Computed values

## unsupported 5-cation-layer Hf0.5Zr0.5O2 (011) slab cleaved from the centrosymmetric orthorhombic Pbcn phase, orientation given in the axes of a 4.9 × 5.7 × 5.2 Å cell, Hf planes alternating with Zr planes, both faces clean
r2SCAN+rVV10 results
remark: not checked against measurements; it may have no barrier to the lower form; only metastable
surface stress along the 4.95 Å cell edge (tensile positive): 0.45 N/m
surface stress f⊥ (perpendicular to the 4.95 Å cell edge, positive for tension): -0.13 N/m
surface shear stress magnitude along the 4.95 Å cell vector: 0.05 N/m